Calculated properties

r²SCAN+rVV10 gives As2SeS2 [R-3m] a mean Bader effective charge Q<sub>B</sub> of As of 0.80 e, a mean Bader effective charge Q<sub>B</sub> of Se of -0.52 e and a mean Bader effective charge Q<sub>B</sub> of S of -0.54 e. DFT-r2SCAN predicts that Pt<sub>2</sub>FeZr [P4/mmm, tetragonal] has a mean Bader effective charge Q<sub>B</sub> of Zr of 1.78 e, a mean Bader effective charge Q<sub>B</sub> of Fe of 0.33 e and a mean Bader effective charge Q<sub>B</sub> of Pt of -1.05 e. DFT-r2SCAN gives Ni<sub>2</sub>NbZrGe<sub>4</sub> [P4mm, tetragonal] a mean Bader effective charge Q<sub>B</sub> of Zr of 1.54 e, a mean Bader effective charge Q<sub>B</sub> of Nb of 1.12 e, a mean Bader effective charge Q<sub>B</sub> of Ni of -0.24 e and a mean Bader effective charge Q<sub>B</sub> of Ge of -0.55 e. r²SCAN+rVV10 gives Bi<sub>2</sub>TlBr<sub>7</sub> [P-1, triclinic] a mean Bader effective charge Q<sub>B</sub> of Tl of 0.74 e, a mean Bader effective charge Q<sub>B</sub> of Bi of 1.52 e and a mean Bader effective charge Q<sub>B</sub> of Br of -0.54 e. DFT-r2SCAN gives Ga<sub>3</sub>RuNi<sub>2</sub>Zr<sub>3</sub> [P-62m, hexagonal] a mean Bader effective charge Q<sub>B</sub> of Zr of 1.54 e, a mean Bader effective charge Q<sub>B</sub> of Ni of -1.25 e, a mean Bader effective charge Q<sub>B</sub> of Ru of -1.09 e and a mean Bader effective charge Q<sub>B</sub> of Ga of -0.35 e. DFT-r2SCAN predicts that CaO [Cmcm, orthorhombic] has a mean Bader effective charge Q<sub>B</sub> of Ca of 1.52 e and a mean Bader effective charge Q<sub>B</sub> of O of -1.52 e. DFT-r2SCAN predicts that Ga<sub>6</sub>Ca<sub>5</sub>O<sub>14</sub> [Cmc2<sub>1</sub>, orthorhombic] has a mean Bader effective charge Q<sub>B</sub> of Ca of 1.61 e, a mean Bader effective charge Q<sub>B</sub> of Ga of 1.89 e and a mean Bader effective charge Q<sub>B</sub> of O of -1.39 e. DFT-r2SCAN predicts that AuCuRb<sub>2</sub>H<sub>6</sub> [I4/mmm, tetragonal] has a mean Bader effective charge Q<sub>B</sub> of Rb of 0.82 e, a mean Bader effective charge Q<sub>B</sub> of Cu of 0.23 e, a mean Bader effective charge Q<sub>B</sub> of Au of 0.00 e and a mean Bader effective charge Q<sub>B</sub> of H of -0.31 e. r²SCAN+rVV10 gives MgInBi [Pnma] a mean Bader effective charge Q<sub>B</sub> of Mg of 1.48 e, a mean Bader effective charge Q<sub>B</sub> of In of 0.05 e and a mean Bader effective charge Q<sub>B</sub> of Bi of -1.53 e. r²SCAN+rVV10 predicts that UAgNaSe<sub>3</sub> [Cmcm, orthorhombic] has a mean Bader effective charge Q<sub>B</sub> of Na of 0.88 e, a mean Bader effective charge Q<sub>B</sub> of Ag of 0.12 e, a mean Bader effective charge Q<sub>B</sub> of U of 1.96 e and a mean Bader effective charge Q<sub>B</sub> of Se of -0.99 e. DFT-r2SCAN gives GaMnNb [Imma, orthorhombic] a mean Bader effective charge Q<sub>B</sub> of Nb of 0.63 e, a mean Bader effective charge Q<sub>B</sub> of Mn of -0.07 e and a mean Bader effective charge Q<sub>B</sub> of Ga of -0.57 e. r²SCAN+rVV10 predicts that SnAgLiCl<sub>4</sub> [Imma, orthorhombic] has a mean Bader effective charge Q<sub>B</sub> of Li of 0.91 e, a mean Bader effective charge Q<sub>B</sub> of Ag of 0.62 e, a mean Bader effective charge Q<sub>B</sub> of Sn of 1.34 e and a mean Bader effective charge Q<sub>B</sub> of Cl of -0.72 e.